Simulation summary

Compound	Space group	Case	Functional	Result	observed
orthorhombic zirconium tungsten molybdenum sulfide ZrWMo2S8	Pmm2	-1% uniaxial strain along [100]	PBE+D3(BJ)	length of lattice vector a 3.196 Å; cell parameter along the b axis 12.00 Å; lattice parameter c 5.650 Å; ρ 5.544 g cm⁻³; average nearest-neighbour interatomic distance 2.420 Å; shortest S–neighbor distance in the first coordination shell 2.399 Å	-
rutile titanium dioxide	-	+0.75% biaxial strain in the (001) plane	PBEsol	length of lattice vector a 4.633 Å; lattice parameter c 2.933 Å; ρ 4.214 g cm⁻³; average nearest-neighbour interatomic distance 1.946 Å; shortest O–neighbor distance in the first coordination shell 1.946 Å; maximum distance from O to its first-shell neighbors 1.996 Å	unstrained TiO2 (rutile, P42/mnm): density 4.23 g/cm³; unstrained TiO2 (tP6, P42/mnm): a = 4.59 Å